When monoclinic InGaS2Te in Cc is calculated with DD-RSH-CAM, the theoretical E_g is 3.00 eV.
We ran r²SCAN on trigonal Ti2Nb4CN5 in P3m1 and found that its DOS within ~0.4 eV of E_F is 0.330 states/eV per atom, its spin polarisation of the electronic states near the Fermi level is 17.48 % and its largest local magnetic moment (spin contribution) is 0.550 Bohr magnetons.